HSE06+SOC run on Ag5PTe2S4 (Amm2), p-type carriers finished: thermoelectric power at 900 K and a carrier density of 1e+18 cm⁻³ = -29 uV/K, thermoelectric power at 900 K and a carrier density of 1e+19 cm⁻³ = -19 uV/K, thermoelectric power at 900 K and a carrier density of 1e+20 cm⁻³ = 74 uV/K, thermoelectric power at 900 K and a carrier density of 1e+21 cm⁻³ = 69 uV/K
HSE06+SOC run on Y2OS2 (P21/c), holes finished: thermoelectric power at 900 K and a carrier density of 1e+18 cm⁻³ = 727 uV/K, thermoelectric power at 900 K and a carrier density of 1e+19 cm⁻³ = 529 uV/K, thermoelectric power at 900 K and a carrier density of 1e+20 cm⁻³ = 334 uV/K, thermoelectric power at 900 K and a carrier density of 1e+21 cm⁻³ = 162 uV/K
HSE06+SOC run on BaAg2TiF8 (P2/m), electron transport (remark: The electrons are so heavy that they may hop rather than move in bands, which the calculation assumes) finished: thermoelectric power at 900 K and a carrier density of 1e+18 cm⁻³ = -838 uV/K, thermoelectric power at 900 K and a carrier density of 1e+19 cm⁻³ = -640 uV/K, thermoelectric power at 900 K and a carrier density of 1e+20 cm⁻³ = -441 uV/K, thermoelectric power at 900 K and a carrier density of 1e+21 cm⁻³ = -244 uV/K
r²SCAN+SOC run on potassium bismuth disulfide (KBiS2) (R-3m), p-type carriers (remark: The undoped crystal's own electrons and holes change the coefficient by 10 μV/K or more up to 10¹⁸ per cm³ at 900 K, and the second set's often at heavier doping and lower temperature too. Those values hang on the gap, and on giving electrons and holes the same relaxation time. r2SCAN usually makes a gap too narrow. HSE06 gives these bands a gap of 1.54 eV) finished: thermoelectric power at 900 K and a carrier density of 1e+18 cm⁻³ = 676 uV/K, thermoelectric power at 900 K and a carrier density of 1e+19 cm⁻³ = 658 uV/K, thermoelectric power at 900 K and a carrier density of 1e+20 cm⁻³ = 462 uV/K, thermoelectric power at 900 K and a carrier density of 1e+21 cm⁻³ = 261 uV/K
r²SCAN+SOC run on In2Ti2O7 (C2/m), p-type carriers finished: thermoelectric power at 900 K and a carrier density of 1e+18 cm⁻³ = 859 uV/K, thermoelectric power at 900 K and a carrier density of 1e+19 cm⁻³ = 661 uV/K, thermoelectric power at 900 K and a carrier density of 1e+20 cm⁻³ = 462 uV/K, thermoelectric power at 900 K and a carrier density of 1e+21 cm⁻³ = 264 uV/K
r²SCAN+SOC run on Bi(HSeO3)(SeO3) (Cc), electron transport finished: thermoelectric power at 900 K and a carrier density of 1e+18 cm⁻³ = -715 uV/K, thermoelectric power at 900 K and a carrier density of 1e+19 cm⁻³ = -516 uV/K, thermoelectric power at 900 K and a carrier density of 1e+20 cm⁻³ = -318 uV/K, thermoelectric power at 900 K and a carrier density of 1e+21 cm⁻³ = -120 uV/K
HSE06+SOC run on Mg2SnSiP4 (I-4), electron transport finished: thermoelectric power at 900 K and a carrier density of 1e+18 cm⁻³ = -644 uV/K, thermoelectric power at 900 K and a carrier density of 1e+19 cm⁻³ = -447 uV/K, thermoelectric power at 900 K and a carrier density of 1e+20 cm⁻³ = -262 uV/K, thermoelectric power at 900 K and a carrier density of 1e+21 cm⁻³ = -118 uV/K
r²SCAN+SOC run on cubic caesium silver bismuth chloride, electron transport finished: thermoelectric power at 900 K and a carrier density of 1e+18 cm⁻³ = -691 uV/K, thermoelectric power at 900 K and a carrier density of 1e+19 cm⁻³ = -493 uV/K, thermoelectric power at 900 K and a carrier density of 1e+20 cm⁻³ = -296 uV/K, thermoelectric power at 900 K and a carrier density of 1e+21 cm⁻³ = -100 uV/K
r²SCAN+SOC run on Ca2AgTaO6 (P21/m), p-type carriers (remark: The undoped crystal's own electrons and holes change the coefficient by 10 μV/K or more up to 10¹⁸ per cm³ at 600 K and up to 10¹⁹ at 900 K, and the second set's often at heavier doping and lower temperature too. Those values, of which some even have their sign reversed, hang on the gap, and on giving electrons and holes the same relaxation time. r2SCAN usually makes a gap too narrow. HSE06 gives these bands a gap of 1.67 eV) finished: thermoelectric power at 900 K and a carrier density of 1e+18 cm⁻³ = -38 uV/K, thermoelectric power at 900 K and a carrier density of 1e+19 cm⁻³ = 360 uV/K, thermoelectric power at 900 K and a carrier density of 1e+20 cm⁻³ = 422 uV/K, thermoelectric power at 900 K and a carrier density of 1e+21 cm⁻³ = 229 uV/K
HSE06+SOC run on C16H16CdN6O8 (P-1), p-type carriers finished: thermoelectric power at 900 K and a carrier density of 1e+18 cm⁻³ = 733 uV/K, thermoelectric power at 900 K and a carrier density of 1e+19 cm⁻³ = 534 uV/K, thermoelectric power at 900 K and a carrier density of 1e+20 cm⁻³ = 335 uV/K, thermoelectric power at 900 K and a carrier density of 1e+21 cm⁻³ = 122 uV/K
r²SCAN+SOC run on SrInTaO5 (C2/c), holes finished: thermoelectric power at 900 K and a carrier density of 1e+18 cm⁻³ = 796 uV/K, thermoelectric power at 900 K and a carrier density of 1e+19 cm⁻³ = 598 uV/K, thermoelectric power at 900 K and a carrier density of 1e+20 cm⁻³ = 400 uV/K, thermoelectric power at 900 K and a carrier density of 1e+21 cm⁻³ = 202 uV/K
r²SCAN+SOC run on LiCa3SbO6 (R-3c), electron transport finished: thermoelectric power at 900 K and a carrier density of 1e+18 cm⁻³ = -538 uV/K, thermoelectric power at 900 K and a carrier density of 1e+19 cm⁻³ = -342 uV/K, thermoelectric power at 900 K and a carrier density of 1e+20 cm⁻³ = -159 uV/K
HSE06+SOC run on ZrW2O8 (P213), electrons finished: thermoelectric power at 900 K and a carrier density of 1e+18 cm⁻³ = -775 uV/K, thermoelectric power at 900 K and a carrier density of 1e+19 cm⁻³ = -577 uV/K, thermoelectric power at 900 K and a carrier density of 1e+20 cm⁻³ = -378 uV/K, thermoelectric power at 900 K and a carrier density of 1e+21 cm⁻³ = -173 uV/K
HSE06+SOC run on zinc pyrosulfate (ZnS2O7) (P-1), p-type carriers (remark: The holes are so heavy that they may hop rather than move in bands, which the calculation assumes) finished: thermoelectric power at 900 K and a carrier density of 1e+18 cm⁻³ = 818 uV/K, thermoelectric power at 900 K and a carrier density of 1e+19 cm⁻³ = 620 uV/K, thermoelectric power at 900 K and a carrier density of 1e+20 cm⁻³ = 422 uV/K, thermoelectric power at 900 K and a carrier density of 1e+21 cm⁻³ = 224 uV/K
r²SCAN+SOC run on indium monochloride (InCl) (Cmcm), electron transport finished: thermoelectric power at 900 K and a carrier density of 1e+18 cm⁻³ = -619 uV/K, thermoelectric power at 900 K and a carrier density of 1e+19 cm⁻³ = -427 uV/K, thermoelectric power at 900 K and a carrier density of 1e+20 cm⁻³ = -236 uV/K, thermoelectric power at 900 K and a carrier density of 1e+21 cm⁻³ = -88 uV/K
r²SCAN+SOC run on YScN2 (R-3m), electrons (remark: The undoped crystal's own electrons and holes change the coefficient by 10 μV/K or more up to 10¹⁸ per cm³ at 600 K and up to 10¹⁹ at 900 K, and the second set's often at heavier doping and lower temperature too. Those values hang on the gap, and on giving electrons and holes the same relaxation time. r2SCAN usually makes a gap too narrow. HSE06 gives these bands a gap of 0.94 eV) finished: thermoelectric power at 900 K and a carrier density of 1e+18 cm⁻³ = -143 uV/K, thermoelectric power at 900 K and a carrier density of 1e+19 cm⁻³ = -258 uV/K, thermoelectric power at 900 K and a carrier density of 1e+20 cm⁻³ = -203 uV/K, thermoelectric power at 900 K and a carrier density of 1e+21 cm⁻³ = -69 uV/K
r²SCAN+SOC run on Ba4B2ON4 (Cmce), p-type carriers finished: thermoelectric power at 900 K and a carrier density of 1e+18 cm⁻³ = 763 uV/K, thermoelectric power at 900 K and a carrier density of 1e+19 cm⁻³ = 565 uV/K, thermoelectric power at 900 K and a carrier density of 1e+20 cm⁻³ = 367 uV/K, thermoelectric power at 900 K and a carrier density of 1e+21 cm⁻³ = 173 uV/K
r²SCAN+SOC run on cubic barium dichloride (Fm-3m), electron transport finished: thermoelectric power at 900 K and a carrier density of 1e+18 cm⁻³ = -740 uV/K, thermoelectric power at 900 K and a carrier density of 1e+19 cm⁻³ = -542 uV/K, thermoelectric power at 900 K and a carrier density of 1e+20 cm⁻³ = -345 uV/K, thermoelectric power at 900 K and a carrier density of 1e+21 cm⁻³ = -164 uV/K
r²SCAN+SOC run on brizziite (sodium metaantimonate), electron transport finished: thermoelectric power at 900 K and a carrier density of 1e+18 cm⁻³ = -526 uV/K, thermoelectric power at 900 K and a carrier density of 1e+19 cm⁻³ = -330 uV/K, thermoelectric power at 900 K and a carrier density of 1e+20 cm⁻³ = -150 uV/K
r²SCAN+SOC run on In2SeS (P3m1), electron transport (remark: The undoped crystal's own electrons and holes change the coefficient by 10 μV/K or more up to 10¹⁸ per cm³ at 900 K, and the second set's often at heavier doping and lower temperature too. Those values hang on the gap, and on giving electrons and holes the same relaxation time. r2SCAN usually makes a gap too narrow. HSE06 gives these bands a gap of 1.04 eV) finished: thermoelectric power at 900 K and a carrier density of 1e+18 cm⁻³ = -454 uV/K, thermoelectric power at 900 K and a carrier density of 1e+19 cm⁻³ = -320 uV/K, thermoelectric power at 900 K and a carrier density of 1e+20 cm⁻³ = -185 uV/K
r²SCAN+SOC run on K2Mg(CO3)2·4H2O (P21/c), holes (remark: The holes are so heavy that they may hop rather than move in bands, which the calculation assumes) finished: thermoelectric power at 900 K and a carrier density of 1e+18 cm⁻³ = 856 uV/K, thermoelectric power at 900 K and a carrier density of 1e+19 cm⁻³ = 658 uV/K, thermoelectric power at 900 K and a carrier density of 1e+20 cm⁻³ = 459 uV/K, thermoelectric power at 900 K and a carrier density of 1e+21 cm⁻³ = 257 uV/K
HSE06+SOC run on Cs4CdSb2Cl12 (R-3m), holes finished: thermoelectric power at 900 K and a carrier density of 1e+18 cm⁻³ = 720 uV/K, thermoelectric power at 900 K and a carrier density of 1e+19 cm⁻³ = 522 uV/K, thermoelectric power at 900 K and a carrier density of 1e+20 cm⁻³ = 323 uV/K, thermoelectric power at 900 K and a carrier density of 1e+21 cm⁻³ = 122 uV/K
HSE06+SOC run on Zn2GeSiP4 (I-4), electron transport finished: thermoelectric power at 900 K and a carrier density of 1e+18 cm⁻³ = -641 uV/K, thermoelectric power at 900 K and a carrier density of 1e+19 cm⁻³ = -444 uV/K, thermoelectric power at 900 K and a carrier density of 1e+20 cm⁻³ = -257 uV/K, thermoelectric power at 900 K and a carrier density of 1e+21 cm⁻³ = -119 uV/K
HSE06+SOC run on C6H8AgIN2 (P-1), p-type carriers finished: thermoelectric power at 900 K and a carrier density of 1e+18 cm⁻³ = 671 uV/K, thermoelectric power at 900 K and a carrier density of 1e+19 cm⁻³ = 472 uV/K, thermoelectric power at 900 K and a carrier density of 1e+20 cm⁻³ = 271 uV/K, thermoelectric power at 900 K and a carrier density of 1e+21 cm⁻³ = 56 uV/K
r²SCAN+SOC run on Ba2TbSbO6 (Fm-3m), electron transport finished: thermoelectric power at 900 K and a carrier density of 1e+18 cm⁻³ = -577 uV/K, thermoelectric power at 900 K and a carrier density of 1e+19 cm⁻³ = -383 uV/K, thermoelectric power at 900 K and a carrier density of 1e+20 cm⁻³ = -216 uV/K, thermoelectric power at 900 K and a carrier density of 1e+21 cm⁻³ = -105 uV/K
r²SCAN+SOC run on La4SiO8 (Pnma), p-type carriers finished: thermoelectric power at 900 K and a carrier density of 1e+18 cm⁻³ = 795 uV/K, thermoelectric power at 900 K and a carrier density of 1e+19 cm⁻³ = 597 uV/K, thermoelectric power at 900 K and a carrier density of 1e+20 cm⁻³ = 398 uV/K, thermoelectric power at 900 K and a carrier density of 1e+21 cm⁻³ = 200 uV/K
HSE06+SOC run on CaAl2O(BO3)2 (R-3c), electron transport finished: thermoelectric power at 900 K and a carrier density of 1e+18 cm⁻³ = -555 uV/K, thermoelectric power at 900 K and a carrier density of 1e+19 cm⁻³ = -358 uV/K, thermoelectric power at 900 K and a carrier density of 1e+20 cm⁻³ = -171 uV/K
HSE06 run on TbS2 (P21/c), electrons finished: thermoelectric power at 900 K and a carrier density of 1e+18 cm⁻³ = -488 uV/K, thermoelectric power at 900 K and a carrier density of 1e+19 cm⁻³ = -309 uV/K, thermoelectric power at 900 K and a carrier density of 1e+20 cm⁻³ = -133 uV/K
HSE06+SOC run on AgCuCdSnSe4 (I-4), electrons finished: thermoelectric power at 900 K and a carrier density of 1e+18 cm⁻³ = -282 uV/K, thermoelectric power at 900 K and a carrier density of 1e+19 cm⁻³ = -172 uV/K, thermoelectric power at 900 K and a carrier density of 1e+20 cm⁻³ = -93 uV/K
HSE06+SOC run on Ba3SrGe2 (Ibam), electron transport finished: thermoelectric power at 900 K and a carrier density of 1e+18 cm⁻³ = -63 uV/K, thermoelectric power at 900 K and a carrier density of 1e+19 cm⁻³ = -159 uV/K, thermoelectric power at 900 K and a carrier density of 1e+20 cm⁻³ = -155 uV/K, thermoelectric power at 900 K and a carrier density of 1e+21 cm⁻³ = -100 uV/K
r²SCAN+SOC run on Ti7Sn3O20 (Cmmm), p-type carriers finished: thermoelectric power at 900 K and a carrier density of 1e+18 cm⁻³ = 712 uV/K, thermoelectric power at 900 K and a carrier density of 1e+19 cm⁻³ = 513 uV/K, thermoelectric power at 900 K and a carrier density of 1e+20 cm⁻³ = 317 uV/K, thermoelectric power at 900 K and a carrier density of 1e+21 cm⁻³ = 138 uV/K
HSE06+SOC run on GeAs4Se7 (P-3m1), p-type carriers finished: thermoelectric power at 900 K and a carrier density of 1e+18 cm⁻³ = -30 uV/K, thermoelectric power at 900 K and a carrier density of 1e+19 cm⁻³ = 420 uV/K, thermoelectric power at 900 K and a carrier density of 1e+20 cm⁻³ = 308 uV/K, thermoelectric power at 900 K and a carrier density of 1e+21 cm⁻³ = 126 uV/K